Compound	Space group	Case	Method	Remark	Result	experimental value
AlB2P2As(010) slab	Imm2	3.4 Å film	GGA-PBEsol	-	average nearest-neighbor distance 1.990 Å; geometric slab thickness excluding atomic radii 5.492 Å; smallest interatomic separation 1.872 Å	-
As2Te3	-	sheet	PBE+rVV10L	-	ionization potential 4.75 eV	-
ScAg2Al	Fm-3m	-	GGA-PBEsol	-	density of states within about 0.2 eV of the Fermi energy 0.385 states/eV per atom; mean Fermi speed 5.990 10⁵ m/s	-
Ge3N4	I-43d	neutral N interstitial, 28-atom cell	GGA-PBEsol	-	total spin moment per cell 1 Bohr magnetons; maximum local spin moment 0.202 Bohr magnetons	-
ordered Ge0.5Si0.5O2(100) slab	Cmmm	9.2 Å film	DFT-LDA	-	electron affinity 5.84 eV	-
MoSTe	Cm	2D sheet, 2 layers	DFT-LDA	doubtful	me* 0.82 m0	-
AuAg9In2	P4/mmm	neutral In_Ag center (site 2 of 4), 24-atom cell	r2SCAN+D3(BJ)	doubtful	density of states within about 0.4 eV of the Fermi energy 0.277 states/eV per atom	-
ordered ZnS0.5Se0.5(11-20) slab	P3m1	4.0 Å film	HSE06+D3(BJ)-ATM	-	electron affinity 2.90 eV	-
Mg2ZnCuO4	Pm	-	GGA-PBEsol	-	formation energy per atom -1.74 eV atom⁻¹	-
ordered Ga0.25Al0.75Sb	R3m	Hg_Ga center, 1 in 4	DFT-LDA	doubtful: it includes the strain energy of another functional's geometry	substitution energy E_sub 0.88 eV	-
ordered GaTe0.5Se0.5	P3m1	-	PBE+D3(BJ)	-	formation energy per atom -0.42 eV atom⁻¹	-
RbHg2(100) slab	Imma	8.0 Å film	r²SCAN	-	density of states within about 0.2 eV of the Fermi energy 0.533 states/eV per atom	-
zinc-blende GaSb	F-43m	(110) surface, 4.3 Å film	PBE+D3(BJ)	-	electron affinity 3.85 eV	electron affinity = 4.06 eV (single crystal, (110) face, photoelectric threshold minus gap)
La2ScFeO6(11-20) slab	P-6m2	5.7 Å film	GGA-PBE	not the ground state	surface formation energy 0.56 J/m^2	-
InGaNAs	R3m	neutral Ga_As center, 28-atom cell	GGA-PBEsol	-	mean radial shift ⟨Δr⟩ of the defect's first neighbours (negative if inward) -0.013 Å; greatest distance moved by any host atom 0.117 Å	-
pyrite-type CuS2	-	-	optB88-vdW	-	density of states within about 0.4 eV of the Fermi energy 0.542 states/eV per atom	-
Zn	-	slab model of the (0001) surface, about 7 Å thick, with Al for the outermost Zn	WC	-	density of states within about 0.2 eV of the Fermi energy 0.475 states/eV per atom	-
Pt3PdBi8	R-3	-	PET-OMat-S (machine-learned potential)	-	formation energy per atom -0.19 eV atom⁻¹	-
B2O3	R-3c	2D sheet, 4 layers	DFT-LDA	-	theoretical direct band gap 4.982 eV	-
IrPtSi2	P2_1/m	neutral Pt_Ir center, 32-atom cell, from the pure elements	LAK	doubtful: it includes the strain energy of another functional's geometry	formation energy E_f 0.40 eV	-
2H-AlP(11-20) slab	-	7.8 Å film	DFT-LDA	-	electron affinity 3.97 eV	-
Na2LiF3	P-3m1	neutral V_Na center, 24-atom cell	DFT-LDA	-	total spin moment per cell 1 Bohr magnetons; maximum local spin moment 0.096 Bohr magnetons	-
ordered In0.5Ga0.5S0.5Se0.5	P3m1	neutral Se_S center (site 4 of 4), 48-atom cell, from the pure elements	r2SCAN+rVV10	doubtful: it includes the strain energy of another functional's geometry	formation energy E_f 0.11 eV	-
LaYTaNbO8	C2	-	AM05	doubtful: it includes the strain energy of another functional's geometry	formation energy per atom -3.16 eV atom⁻¹	-